Simulation summary

Crystal  Method  Remark  Result
single Re atom on free-standing graphene with a six-atom vacancy (one ring removed) whose 6 edge atoms are substituted by O  rev-vdW-DF2 on r2SCAN+rVV10 geometries  the same calculation in r2SCAN+rVV10 missed its lab check; a second code binds it more weakly  energy relative to the free atom (at the transition state for passing through) 0.30 eV
one F atom on free-standing monolayer h-BN with a four-atom hole (one N and its three neighbours) whose 6 rim atoms are replaced by O  r2SCAN+rVV10  not checked against measurements; roughly relaxed, and needn't be a minimum or a saddle  energy relative to the free atom (held at the neck of the widest channel) -0.13 eV